DFT results

DyFe2SiC [Cmcm], (100) surface, ending in DyFe2SiC over DyFe2SiC | r²SCAN | work function Φ: 4.02 eV
TiCoPtZn [F-43m], (1 1 0) surface, TiCoPtZn-terminated, with TiCoPtZn beneath | r²SCAN | work function Φ: 4.58 eV
Mn4Co5Ga [P4/mmm], (1 0 1) surface, MnCo-terminated, with MnCo and CoGa beneath | r²SCAN | work function Φ: 3.91 eV
Tb2MgGe2 [P4/mbm], (110) surface, ending in Tb over Ge | r²SCAN | work function Φ: 2.70 eV
Y2Au2In [P4/mbm], (1 0 0) surface, In-terminated, with Au beneath | r²SCAN | work function Φ: 4.27 eV
Mg5AgIn4 [P4/mmm], (0 0 1) surface, Mg-terminated, with In, Mg and Ag beneath | r²SCAN | work function Φ: 3.80 eV
TmPtP [P-6m2], (0001) surface, terminated by half a layer of Tm, with PtP beneath | r²SCAN | work function Φ: 2.42 eV
Er5Ge3C [P63/mcm], (10-10) surface, ending in Er over ErGeC | r²SCAN | work function Φ: 2.65 eV
HfMnGe [P-62m], (10-10) surface, Hf-terminated, with Ge beneath | r²SCAN | work function Φ: 3.71 eV
HfZr5N5 [C2/m], (0 0 1) surface, ZrN-terminated, with ZrN and HfN beneath | r²SCAN | work function Φ: 2.19 eV
ScHfAu2Ga2 [P-6m2], (10-10) surface, terminated by 2 Ga, with ScHf beneath | r²SCAN | work function Φ: 4.87 eV
Zr2VFe3 [R-3m], (01-12) surface, terminated by half a layer of VFe, with Zr beneath | r²SCAN | work function Φ: 3.78 eV
La4ZnIn3 [P4/mmm], (1 0 0) surface, terminated by 4 La, with ZnIn3 beneath | r²SCAN | work function Φ: 2.90 eV
La2Co2Ga2C [C2/m], (100) surface, ending in half a plane of C over La | r²SCAN | work function Φ: 2.11 eV
Pt2ZrIn [Fm-3m], (1 1 0) surface, Pt2ZrIn-terminated, with Pt2ZrIn beneath | r²SCAN | work function Φ: 4.21 eV
HfZr3O [Pm-3m], (1 0 0) surface, Zr2O-terminated, with HfZr beneath | r²SCAN | work function Φ: 2.97 eV
Li2PtIn [F-43m], (1 1 0) surface, Li2PtIn-terminated, with Li2PtIn beneath | r²SCAN | work function Φ: 3.89 eV
LaPt2In [P6_3/mmc], (0001) surface, terminated by half a layer of Pt, with La beneath | r²SCAN | work function Φ: 3.52 eV
TiPdGe [P-62m], (10-10) surface, terminated by half a layer of Pd, with TiPdGe beneath | r²SCAN | work function Φ: 4.53 eV
Y2Co7 [R-3m], (01-12) surface, Co-terminated, with 2 Co and Co beneath | r²SCAN | work function Φ: 3.98 eV
FeNi3 [C2/m], (0 0 1) surface, Ni-terminated, with Ni and Fe beneath | r²SCAN | work function Φ: 4.55 eV
SrIrGe3 [I4mm], (0 0 1) surface, Ir-terminated, with 2 Ge beneath | r²SCAN | work function Φ: 4.92 eV
epsilon-FeSi [P213], (110) surface, ending in Si over FeSi | r²SCAN | work function Φ: 4.90 eV
WAl5 [P6_322], (0001) surface, terminated by 3 Al, with WAl2 beneath | r²SCAN | work function Φ: 4.32 eV